DFT results

DFT (PBEsol) run on C interstitial at the asymmetric Σ75 (3 -4 0)/(2 -11 10) grain boundary in fcc Cu (misorientation 52.2°), ML-potential energy ranking 3 of 70 (1 = lowest energy), solute loading 1.04 atoms per nm² (remark: not checked against measurements; may depend on the cell's size) finished: solute energy relative to that at its most favourable site in bulk Cu (negative values indicate a segregation tendency) = -0.83 eV